{"compound": "Au3Sn2Sb2", "space_group": "C2/m", "system": "point defect Ag_Au (7-fold site), 1 out of 12", "method": "PET-OMAD-S (machine-learned potential)", "substitution energy E_sub [eV]": 0.43}
{"compound": "TiCuGeSi", "space_group": "P4/nmm", "method": "r2SCAN+rVV10", "cell volume per atom [Å3/atom]": 14.1}
{"compound": "InGeTe3", "system": "sheet", "method": "HSE06", "calculated largest gap near EF [eV]": 1.618, "calculated HOMO-LUMO energy gap ΔEHL [eV]": 1.618}
{"compound": "Ga4N2AsSb", "space_group": "P-4m2", "system": "point defect Te_Sb, 1 out of 4", "method": "mBEEF", "remark": "doubtful: it includes the strain energy of another functional's geometry", "substitution energy E_sub [eV]": -0.17}